At the PBEsol ΔSCF on HSE06 geometries level, a Si atom (bonded to 1 O at 1.62 Å, 1 N at 1.75 Å and 2 Si at 2.30 to 2.38 Å; 1.8 Å from the defect's centre; 0.8 Å into the Si from the interface) at an N dangling bond (backed by two Si) (charge 0; spin moment 1 μB; 0.2 Å into the Si from the interface) in a stack of nitrided SiO2 on Si(110) (remark: atoms' shifts narrowly missed their lab check; one small model of the interface; the mean of any spin-split line; the defect has rebonded away from its first site; the frozen core made Si's shifts 12% too large in test molecules) shows a silicon 2p core-electron binding energy relative to its average inside the Si with the defect absent of 1.18 eV.